Simulation summary

ordered ZnGa0.5Al1.5O4 in R-3m, #166 by PBE+D3(BJ) => calculated widest gap near the Fermi level 3.616 eV, calculated gap between filled and empty levels 3.616 eV